Q: What does transition-state theory on HSE06-D3(BJ)//r²SCAN+rVV10 give for the reaction Mo(NMe2)3* + H2 → MoH(NMe2)2* + HNMe2 on AlN(0001), with NH2 on three in four of the top Al atoms and NH3 on the rest, carrying the product of N-H* + Mo(NMe2)4 → N-Mo(NMe2)3* + HNMe2 (1.00 nm² cell, gas at 10 Pa) (remark: not checked against measurements; the polar slab has an unscreened field; the precursor's own reaction is doubtful; the reference surface relaxed to a lower form)?
A: The Arrhenius activation energy of the reaction from the adsorbed state at 250 °C is 1.21 eV, the common logarithm of the forward reaction rate coefficient (per second, from the adsorbed state) at 250 °C is -1.8, the log10(k_−1/s⁻¹) for the reverse step at 250 °C is 7.8 and the log10 of the reactive sticking coefficient at 250 °C is -14.1.

Q: What does r²SCAN+rVV10 give for the reaction Ru(EtCp)* + H2 → RuH(EtCp)* + H* (with that H on an atom that held the fragment) on methylated amorphous SiO2 (a model of SiOCH), with 2.8 Si-CH3 and 1.4 OH per nm², carrying the product of O-H* + Ru(EtCp)(NC4H4) → O-Ru(EtCp)* + pyrrole (surface cell area 1.45 nm²) (remark: one patch of a glass that a learned potential made; the reference surface relaxed to a lower form; the slab may have a lower form)?
A: The d_TS(H–O) of the bond formed in the reaction is 1.16 Å, the d_TS(Ru–H) of the bond formed in the reaction is 1.76 Å, the transition-state distance of the cleaved H-H bond is 1.15 Å, the lower bound on the imaginary frequency of the transition state is 915 cm⁻¹ and the zero-point energy correction to the transition-state energy relative to the separated reactants is 0.07 eV.

Task: estimate the r²SCAN+rVV10 result for the reaction [C5H14NSi]* + Hf(NMe2)4 → NMe2* + [C5H14NSi]Hf(NMe2)3* (Hf(NMe2)4 = tetrakis(dimethylamido)hafnium) at a full inhibitor layer of (dimethylamino)trimethylsilane (bound by SiMe3(NMe2) → SiC5H14N* + ½ H2; 1.9 per nm²) on clean Ir(111) (surface cell area 1.59 nm²).
Answer: net Bader charge of the reacting Ir atom at the TS 0.05 e and net Bader charge of the reacting Hf atom at the TS 2.41 e

Q: What does HSE06-D3(BJ)//r²SCAN+rVV10 give for the reaction Zr(NMe2)4 → Zr(NMe2)3* + NMe2* (Zr(NMe2)4 = tetrakis(dimethylamido)zirconium) at a full inhibitor layer of acetylacetone (enol) (bound by Hacac + OH* → C5H7O2* + H2O; 3.0 per nm²) on hydroxylated ZrO₂(-111) in the monoclinic phase, with 4.5 bridging OH/nm² (surface cell area 1.33 nm²) (remark: not checked against measurements; from a constrained structure, not a true saddle)?
A: The TS energy relative to separated reactants is 3.14 eV, the ΔE‡ (from the adsorbed state) is 3.84 eV and the E_TS(inhibited) − E_TS(uninhibited), each at its best site is 5.09 eV.

Task: estimate the transition-state theory on ωB97M-V//r²SCAN+rVV10 result for the reaction O-H* + Ru(PhEt)(Et-chd) → O-Ru(PhEt)(Et-chd·H)* (Ru(PhEt)(Et-chd) = (1-ethyl-1,4-cyclohexadiene)(ethylbenzene)ruthenium) on amorphous Si2N2O with 1.7 NH2, 3.4 OH and 3.4 NH per nm² (1.18 nm² cell, gas at 10 Pa) (remark: r2SCAN+rVV10 missed its lab check on sticking probabilities; a lower path may exist; its edge-sharing tetrahedra may be unusually reactive; one patch of a glass that a learned potential made; the slab has a lower form).
Answer: Arrhenius activation energy of the reaction from the adsorbed state at 250 °C 1.73 eV, common logarithm of the forward reaction rate coefficient (per second, from the adsorbed state) at 250 °C -4.6, log10(k_−1/s⁻¹) for the reverse step at 250 °C 3.7 and log₁₀ of the forward reaction rate per surface site (s⁻¹) at 250 °C, back reaction ignored -9.0

Q: What does transition-state theory on r²SCAN+rVV10 give for the reaction Ru(cymene)(chd) → Ru(cymene)* + chd* (Ru(cymene)(chd) = (1,3-cyclohexadiene)(p-cymene)ruthenium) at a full inhibitor layer of butanethiol (bound by BuSH → C4H9S* + ½ H2; 5.6 per nm²), less one molecule per cell, on bare TiN(100) (1.78 nm² cell, gas at 10 Pa) (remark: not checked against measurements; from a constrained structure, not a true saddle; the final products' energy is unknown; the reference layer relaxed to a lower form; with estimated vibrations)?
A: The log10(net TOF / s⁻¹) at 150 °C, without competing reactions is -98.1, the log10(net TOF / s⁻¹) at 250 °C, without competing reactions is -79.8 and the log10(net TOF / s⁻¹) at 350 °C, without competing reactions is -67.4.

Task: estimate the transition-state theory on HSE06-D3(BJ)//r²SCAN+rVV10 result for the reaction Hf(MeCp)2Me2 → HfC13H17* + CH3* (Hf(MeCp)2Me2 = dimethylbis(methylcyclopentadienyl)hafnium) on a-MoO₃ with 4.1 OH/nm² (Mo native oxide model) (in-plane cell area 1.46 nm², pressure of the gas 10 Pa) (remark: r2SCAN+rVV10 missed its lab check on sticking probabilities; a higher saddle may lie on the way; a spin crossing wasn't calculated; its electronic state is in doubt; one patch of a glass that a learned potential made; the path was followed in a higher electronic state; with estimated vibrations).
Answer: common logarithm of the forward reaction rate coefficient (per second, from the adsorbed state) at 250 °C 7.5

Q: What does HSE06-D3(BJ)//r²SCAN+rVV10 give for the reaction N-H* + Cu(hfac)2 → N-Cu(hfac)* + Hhfac (Cu(hfac)2 = bis(hexafluoroacetylacetonato)copper) on NH₂/NH-terminated amorphous Si₃N₄ (4.3 NH₂/nm², 4.3 NH/nm²) (surface cell area 2.33 nm²) (remark: r2SCAN+rVV10 missed its lab check on barriers; a lower, reacted state exists; an unconfirmed saddle; its edge-sharing tetrahedra may be unusually reactive; one patch of a glass that a learned potential made; the saddle may be that of another motion; the slab has a lower form)?
A: The ΔE‡ (from the adsorbed state) is 1.46 eV.

Task: estimate the transition-state theory on rev-vdW-DF2//r²SCAN+rVV10 result for the reaction O-H* + ZnEt2 → O-ZnEt* + C2H6 (ZnEt2 = diethylzinc) at a full inhibitor layer of (dimethylamino)trimethylsilane (bound by SiMe3(NMe2) + H* → SiC3H9* + C2H7N; 2.5 per nm²), less one molecule per cell, on a-HfO₂ with an OH site density of 6.7 sites/nm² (in-plane cell area 1.19 nm², pressure of the gas 10 Pa) (remark: not checked against measurements; one patch of a glass that a learned potential made; with estimated vibrations).
Answer: Arrhenius activation energy of the reaction from the adsorbed state at 250 °C 0.30 eV, common logarithm of the forward reaction rate coefficient (per second, from the adsorbed state) at 250 °C 10.3, log10(k_−1/s⁻¹) for the reverse step at 250 °C 0.0, Arrhenius activation energy for desorption of the gaseous product at 250 °C 0.19 eV, base-10 logarithm of the product desorption rate constant in s⁻¹ at 250 °C 12.7 and log10 of the reactive sticking coefficient at 250 °C -0.9

Q: What does transition-state theory on rev-vdW-DF2//r²SCAN+rVV10 give for the reaction Ru(EtCp)2 → C14H17Ru* + H* (by C-H scission; Ru(EtCp)2 = bis(ethylcyclopentadienyl)ruthenium) at a full inhibitor layer of butanal (bound by butanal → C4H7O* + ½ H2; 6.1 per nm²), less one molecule per cell, on clean Co(0001) (in-plane cell area 1.47 nm², pressure of the gas 10 Pa) (remark: not checked against measurements; the reference layer relaxed to a lower form; with estimated vibrations)?
A: The common logarithm of the forward reaction rate coefficient (per second, from the adsorbed state) at 250 °C is -1.4.

Task: estimate the rev-vdW-DF2//r²SCAN+rVV10 result for the reaction MoOF3* + H2 → MoHOF2* + HF on Cu₂O(100) surface with 5.6 bridging OH per nm² (a model of copper's native oxide), on which O-H* + MoOF₄ has given O-MoOF₃* + HF, carrying that product (surface cell area 1.43 nm²) (remark: not checked against measurements; the precursor's own reaction is doubtful).
Answer: ΔE‡ (from the adsorbed state) 1.10 eV, TS energy relative to separated reactants 1.03 eV, reaction energy to the adsorbed products, relative to the separated reactants 0.88 eV, energy of the separated products relative to the separated reactants 1.33 eV and byproduct desorption energy, E_des 0.44 eV

Task: estimate the transition-state theory on optB88-vdW//r²SCAN+rVV10 result for the reaction Co(CO)2* + H2 → CoH(CO)2* + H* (with that H on an atom that held the fragment) on amorphous Al2O3 with 7.2 OH per nm², carrying the product of O-H* + CoCp(CO)2 → O-Co(CO)2* + CpH (1.11 nm² cell, gas at 10 Pa) (remark: not checked against measurements; one patch of a glass that a learned potential made; the slab has a lower form; with estimated vibrations).
Answer: common logarithm of the forward reaction rate coefficient (per second, from the adsorbed state) at 250 °C 2.4